Computed values

r2SCAN-L predicts that SrRh2 (space group P63/mmc) (remark: doubtful: it includes the strain energy of another functional's geometry) has a ΔH_f of -0.26 eV per atom.

DFT-HSE06 predicts that Sr6LiMgIn4 (space group C2/m) has a ΔH_f of -0.33 eV per atom.

HISS predicts that ZrCd (110) (space group P4/nmm) (8.7 Å film) has a work function Φ of 3.64 eV.

DFT-HSE06 gives an isolated sheet of TeSe2 an electron affinity of 5.07 eV.

DFT-r2SCAN predicts that ZrPdAg (10-10) (space group P6_3/mmc) (12.3 Å film) has a work function Φ of 3.32 eV.

DFT-r2SCAN gives the (100) surface of Au2Zn3 (space group Fdd2) (9.2 Å film) an avg. NN distance r_NN of 2.614 Å, a film thickness measured between the outermost atomic centers of 7.331 Å and a shortest interatomic distance of 2.566 Å.

DFT-PBEsol gives Mg3Au4Sn (space group Im-3m) a D(E) averaged from about 0.4 eV below to about 0.4 eV above E_F of 0.286 states/eV per atom.

r2SCAN+D3(BJ) gives Pd replacing Cu in AgCu2PS4 (space group Pmn2_1) (6.25% Pd) a net spin magnetisation per cell of 1 μ_B and a maximum site-projected spin moment of 0.412 μ_B.

r2SCAN+SOC predicts that Mg6Ag5Sn (space group Immm) has a D(E) averaged from about 0.4 eV below to about 0.4 eV above E_F of 0.252 states/eV per atom.

DFT (LDA) predicts that cubic potassium hexafluorogermanate has a calculated minimum vertical band gap of 6.084 eV.

BEEF-vdW gives Y6CoNiTe2 (space group Pm) a calculated energy gap of 0.00 eV.

DFT-PBEsol gives Tl2CdGeS4 (space group I-42m) a calculated energy gap of 0.73 eV.

HSE12s gives NiSnBi (space group R-3m) a calculated energy gap of 0.00 eV.

DFT-HSE06 predicts that LaBrI2 (space group P2_1/m) has a calculated energy gap of 3.46 eV.

MEAM (force field) predicts that Mn4FeNi5 (space group P2/m) has a K_0 of 161 GPa.

N12 predicts that Sn replacing Ta in monoclinic lanthanum tantalate (25% Sn) has a net spin magnetisation per cell of 0.999 μ_B and a maximum site-projected spin moment of 0.160 μ_B.

DFT-r2SCAN gives a neutral As vacancy (site 2 of 2) in GaAl4P2As3 (space group I-4m2) (50-atom cell, from the pure elements) a formation energy E_f of 4.36 eV.

DFT-r2SCAN predicts that P replacing O (site 9 of 9) in Ba2V3O9 (space group P2_1) (1 in 18) has a calculated largest gap near E_F of 0.793 eV and a calculated HOMO-LUMO gap of 0.793 eV.

TM predicts that a (100) film of CrB (about 9 Å thick) has a work function Φ of 4.63 eV.

DFT-r2SCAN predicts that Hf2ZrNiPd3As4 (space group Cm) has a direction-averaged hole mass m_h (harmonic mean) of 0.344 m0 and a ΔE_mix vs. I-42m Hf2ZrNi4As4 and I-42m Hf2ZrPd4As4 of 1.927 meV/atom.

SCAN predicts that PtSe (space group P6_3/mmc) has a D(E) averaged from about 0.4 eV below to about 0.4 eV above E_F of 0.533 states/eV per atom.

r2SCAN+D3(BJ)-ATM gives the (010) surface of YScGe2 (space group Pmc21) (11.1 Å film) a work function Φ of 3.49 eV.

mBEEF predicts that the (11-20) surface of Ga2Al2NP3 (space group R3m) (7.3 Å film) has an electron affinity of 3.88 eV.

DFT-r2SCAN gives Hf replacing Ca in Ca2Pt7GaSi3 (space group I-4m2) (1 in 4) a D(E) averaged from about 0.4 eV below to about 0.4 eV above E_F of 0.301 states/eV per atom.